Within GW (G0W0 from r2SCAN), the point defect P_Se (next to 2 Mg and 2 Zn) in monoclinic Mg3Zn3S4Se2 in Cm (substituted fraction x = 1/6) is found to have a computed widest band gap in the vicinity of the Fermi level of 1.730 eV and a computed energy separation between the highest filled and lowest empty states of 1.524 eV.

Mg4VO5 in I4/m was studied in GGA-PBEsol (remark: not the ground state), where its heat of formation equals -2.5 eV/atom.

Within vdW-DF3-opt1, a (001) slab of TiRh intermetallic (approx. thickness 8 Å, Ir instead of the outermost Rh) is found to have a workfunction of 4.7 eV.

Within r²SCAN, a (110)-oriented surface of tetragonal Zr2FeIn intermetallic in P4/mmm (d_slab = 6.7 Å) is found to have an electronic density of states near the Fermi level (within about 0.2 eV) of 0.657 states/eV per atom and a spin polarisation of the electronic states near the Fermi level of -0.92 %.

Within SCAN+rVV10, the point defect Vac_Al^× in D03 V3Al (V-rich environment, 32 atoms per supercell) (remark: doubtful: it includes the strain energy of another functional's geometry) is found to have a formation enthalpy of 2.2 eV.

Within GGA-PBEsol, a (100)-oriented surface of tetragonal FeNi5Ga2 intermetallic in I4/mmm (d_slab = 5.5 Å) is found to have a surface formation energy of 2.0 J m-2.

The point defect V_Pt^× in cubic PtAg7 intermetallic in Fm-3m (32-atom simulation cell) was studied in r2SCAN+SOC, where its electronic density of states near the Fermi level (within about 0.4 eV) equals 0.270 states/eV per atom.

orthorhombic ordered Cd0.5Zn0.5Te in Pmc21 was studied in HSE06, where its volume per atom equals 32 Å³ per atom.